Compound  Symmetry  Functional  Result
Al3Cu2FeScZr2  Amm2  DFT (r2SCAN)  elastic modulus c44 40.3 GPa; elastic modulus c55 79.7 GPa; elastic modulus c66 85.6 GPa
C4H3KN2O4  C2/c  r2SCAN+rVV10  number of 3p electrons per potassium atom in filled states 6.0; normalized first moment of the occupied K 3p projected density of states about the VBM -11.53 eV; number of 2p electrons per carbon atom in filled states 2.5; normalized first moment of the occupied C 2p projected density of states about the VBM -5.39 eV; number of 2p electrons per oxygen atom in filled states 4.5; normalized first moment of the occupied O 2p projected density of states about the VBM -3.66 eV
In9Mg11Pt4  Cmmm  DFT (r2SCAN)  volume 20.5 Å³/atom
LaNi9Ta2  R-3m  DFT (r2SCAN)  imaginary part of the interband dielectric function at 0.5 eV 111; imaginary part of the interband dielectric function at 0.75 eV 77; imaginary part of the interband dielectric function at 1 eV 69; imaginary part of the interband dielectric function at 1.25 eV 52; imaginary part of the interband dielectric function at 1.5 eV 44; imaginary part of the interband dielectric function at 2 eV 29